DFT results

Q: What does transition-state theory on r2SCAN+rVV10 give for tetrakis(ethylmethylamido)hafnium adsorbed on dried amorphous SiO2, with strained, exposed Si and 1.4 free OH per nm² (1.45 nm² cell) (remark: not checked against measurements; one patch of a glass that a learned potential made; the slab has a lower form)?
A: The E_a(molecular desorption, 250 °C) in the Arrhenius rate law is 3.50 eV, the base-10 logarithm of the Arrhenius A factor for non-dissociative desorption in s⁻¹ at 250 °C is 24.0, the decadic logarithm of the molecular desorption rate constant in s⁻¹ at 150 °C is -17.7, the decadic logarithm of the molecular desorption rate constant in s⁻¹ at 250 °C is -9.7, the decadic logarithm of the molecular desorption rate constant in s⁻¹ at 350 °C is -4.3 and the decadic logarithm of the molecular desorption rate constant in s⁻¹ at 450 °C is -0.4.

Q: What does transition-state theory on r2SCAN+rVV10 give for bis(ethylcyclopentadienyl)ruthenium adsorbed on a full inhibitor layer of aniline (bound by aniline + OH* → C6H6N* + H2O; 3.6 per nm²) on model of the native oxide film on cobalt, wurtzite CoO(0001) with bridging OH at a surface density of 5.7 nm⁻² (slab cell with a surface area of 1.40 nm²) (remark: not checked against measurements; with estimated vibrations)?
A: The E_a(molecular desorption, 250 °C) in the Arrhenius rate law is 0.64 eV, the base-10 logarithm of the Arrhenius A factor for non-dissociative desorption in s⁻¹ at 250 °C is 18.2, the decadic logarithm of the molecular desorption rate constant in s⁻¹ at 150 °C is 10.5, the decadic logarithm of the molecular desorption rate constant in s⁻¹ at 250 °C is 12.0 and the decadic logarithm of the molecular desorption rate constant in s⁻¹ at 350 °C is 13.0.

Task: estimate the transition-state theory on HSE06-D3(BJ)//r2SCAN+rVV10 result for (2,4-dimethylpentadienyl)(ethylcyclopentadienyl)ruthenium adsorbed on a full inhibitor layer of acetylacetone (enol) (bound by Hacac + NH2* → C5H7O2* + NH3; 3.4 per nm²) on amorphous Si3N4 with 4.3 NH2 and 4.3 NH per nm² (1.16 nm² cell) (remark: not checked against measurements; one patch of a glass that a learned potential made; the slab has a lower form; with estimated vibrations).
Answer: E_a(molecular desorption, 250 °C) in the Arrhenius rate law 0.63 eV, decadic logarithm of the molecular desorption rate constant in s⁻¹ at 150 °C 11.3 and decadic logarithm of the molecular desorption rate constant in s⁻¹ at 250 °C 12.8

Task: estimate the transition-state theory on optB88-vdW//r2SCAN+rVV10 result for (1-ethyl-1,4-cyclohexadiene)(ethylbenzene)ruthenium adsorbed on a full inhibitor layer of bis(dimethylamino)dimethylsilane (bound by SiMe2(NMe2)2 → SiC6H17N2* + ½ H2; 1.9 per nm²) on clean (0001) surface of ruthenium (slab cell with a surface area of 1.57 nm²) (remark: not checked against measurements; with estimated vibrations).
Answer: E_a(molecular desorption, 250 °C) in the Arrhenius rate law 0.87 eV, decadic logarithm of the molecular desorption rate constant in s⁻¹ at 150 °C 8.8, decadic logarithm of the molecular desorption rate constant in s⁻¹ at 250 °C 10.8 and decadic logarithm of the molecular desorption rate constant in s⁻¹ at 350 °C 12.1

Task: estimate the transition-state theory on optB88-vdW//r2SCAN+rVV10 result for RuO4 adsorbed on a full inhibitor layer of pivalic acid (bound by tBuCOOH → C5H9O2* + ½ H2; 3.4 per nm²) on bare Cu(111) (1.48 nm² cell) (remark: not checked against measurements; the inhibitors move aside, over an unknown barrier; with estimated vibrations).
Answer: E_a(molecular desorption, 250 °C) in the Arrhenius rate law 2.48 eV, decadic logarithm of the molecular desorption rate constant in s⁻¹ at 150 °C -12.6, decadic logarithm of the molecular desorption rate constant in s⁻¹ at 250 °C -6.9 and decadic logarithm of the molecular desorption rate constant in s⁻¹ at 350 °C -3.1

Task: estimate the transition-state theory on ωB97M-V//r2SCAN+rVV10 result for HfCl4 adsorbed on a full inhibitor layer of trimethoxy(phenyl)silane (bound by SiPh(OMe)3 + H* → SiC8H11O2* + CH4O; 2.5 per nm²), less one molecule per cell, on amorphous HfO2 with 6.7 OH per 100 Å² of surface (slab cell with a surface area of 1.19 nm²) (remark: not checked against measurements; one patch of a glass that a learned potential made; the reference layer relaxed to a lower form; with estimated vibrations).
Answer: E_a(molecular desorption, 250 °C) in the Arrhenius rate law 2.82 eV, decadic logarithm of the molecular desorption rate constant in s⁻¹ at 150 °C -15.3, decadic logarithm of the molecular desorption rate constant in s⁻¹ at 250 °C -8.9 and decadic logarithm of the molecular desorption rate constant in s⁻¹ at 350 °C -4.5

Q: What does transition-state theory on rev-vdW-DF2//r2SCAN+rVV10 give for MoCl5 adsorbed on a full inhibitor layer of ethanethiol (bound by EtSH → C2H5S* + ½ H2; 5.9 per nm²), less one molecule per cell, on bare Mo(110) (1.54 nm² cell) (remark: not checked against measurements; the inhibitors move aside, over an unknown barrier; with estimated vibrations)?
A: The E_a(molecular desorption, 400 °C) in the Arrhenius rate law is 3.24 eV, the decadic logarithm of the molecular desorption rate constant in s⁻¹ at 250 °C is -13.2, the decadic logarithm of the molecular desorption rate constant in s⁻¹ at 400 °C is -6.2 and the decadic logarithm of the molecular desorption rate constant in s⁻¹ at 550 °C is -1.8.

Task: estimate the transition-state theory on r2SCAN+rVV10 result for MoO2Cl2 adsorbed on a full inhibitor layer of pivalic acid (bound by tBuCOOH + OH* → C5H9O2* + H2O; 3.6 per nm²), less one molecule per cell, on amorphous Al2O3 with 7.2 OH per nm² (1.11 nm² cell) (remark: not checked against measurements; one patch of a glass that a learned potential made; the slab has a lower form; with estimated vibrations).
Answer: E_a(molecular desorption, 400 °C) in the Arrhenius rate law 1.04 eV, base-10 logarithm of the Arrhenius A factor for non-dissociative desorption in s⁻¹ at 400 °C 17.3, decadic logarithm of the molecular desorption rate constant in s⁻¹ at 250 °C 7.2, decadic logarithm of the molecular desorption rate constant in s⁻¹ at 400 °C 9.5 and decadic logarithm of the molecular desorption rate constant in s⁻¹ at 550 °C 10.9

Q: What does transition-state theory on rev-vdW-DF2//r2SCAN+rVV10 give for benzoic acid adsorbed on clean (110) surface of tungsten (slab cell with a surface area of 1.13 nm²) (remark: this method missed its lab check on desorption)?
A: The E_a(molecular desorption, 250 °C) in the Arrhenius rate law is 3.83 eV, the decadic logarithm of the molecular desorption rate constant in s⁻¹ at 150 °C is -25.4, the decadic logarithm of the molecular desorption rate constant in s⁻¹ at 250 °C is -16.7, the decadic logarithm of the molecular desorption rate constant in s⁻¹ at 350 °C is -10.8 and the decadic logarithm of the molecular desorption rate constant in s⁻¹ at 450 °C is -6.5.

Task: estimate the transition-state theory on r2SCAN+rVV10 result for tricarbonyl(trimethylenemethane)ruthenium adsorbed on a full inhibitor layer of acetylacetone (enol) (bound by Hacac + OH* → C5H7O2* + H2O; 3.1 per nm²) on amorphous Ta2O5 with 4.7 OH per 100 Å² of surface (slab cell with a surface area of 1.27 nm²) (remark: not checked against measurements; one patch of a glass that a learned potential made; the slab has a lower form; with estimated vibrations).
Answer: E_a(molecular desorption, 250 °C) in the Arrhenius rate law 0.61 eV, base-10 logarithm of the Arrhenius A factor for non-dissociative desorption in s⁻¹ at 250 °C 17.6, decadic logarithm of the molecular desorption rate constant in s⁻¹ at 150 °C 10.3, decadic logarithm of the molecular desorption rate constant in s⁻¹ at 250 °C 11.7 and decadic logarithm of the molecular desorption rate constant in s⁻¹ at 350 °C 12.6

Task: estimate the transition-state theory on rev-vdW-DF2//r2SCAN+rVV10 result for hexanethiol adsorbed on pristine (100) surface of TiN (slab cell with a surface area of 1.16 nm²) (remark: not checked against measurements; crowded by its periodic images).
Answer: E_a(molecular desorption, 250 °C) in the Arrhenius rate law 1.04 eV, decadic logarithm of the molecular desorption rate constant in s⁻¹ at 150 °C 6.1, decadic logarithm of the molecular desorption rate constant in s⁻¹ at 250 °C 8.5, decadic logarithm of the molecular desorption rate constant in s⁻¹ at 350 °C 10.1 and decadic logarithm of the molecular desorption rate constant in s⁻¹ at 450 °C 11.2